Simulation summary

* hexagonal GaN, oxygen-scandium pair (O_N–Sc_Ga), charge +1, atom: Sc with 3 N at 2.04 to 2.06 Å and 1 O at 2.08 Å, part of the defect: r2SCAN ΔSCF (remark: such values missed their lab check, which had only other elements) core-level Sc 2p binding-energy shift (relative to Sc on Ga's site at charge 0) 0.90 eV, initial-state part of the Sc 2p shift (relative to Sc on Ga's site at charge 0) 0.91 eV, final-state (screening) part of the Sc 2p shift (relative to Sc on Ga's site at charge 0) -0.01 eV